Calculated properties

| crystal | symmetry | theory | remark | alloy formation enthalpy from the P2/m parent compounds Hf<sub>2</sub>TiSnS<sub>8</sub> and Hf<sub>2</sub>TiSnTe<sub>8</sub> [meV per atom] |
|---|---|---|---|---|
| Hf<sub>2</sub>TiSnTe<sub>2</sub>S<sub>6</sub> | Pm | vdW-DF-cx | doubtful: it includes the strain energy of another functional's geometry | -0.084 |
| Hf<sub>2</sub>TiSnTe<sub>5</sub>S<sub>3</sub> | Pm | SOGGA | doubtful: it includes the strain energy of another functional's geometry | 25.82 |
| Hf<sub>2</sub>TiSnTe<sub>6</sub>S<sub>2</sub> | P2/m | SevenNet-l3i5 (machine-learned potential) | doubtful: it includes the strain energy of another functional's geometry | -0.888 |